Simulation summary

Crystal  System  Theory  Minimum Nb–Cl Wiberg bond order  Largest Wiberg index of any bond between niobium and chlorine  WBI(Nb–OH₂)
[NbCl5(H2O)] dissolved in water  octahedrally coordinated, singlet spin state  ωB97M-V/SMD//B3LYP-D4 with no outer waters  0.88  1.07  0.33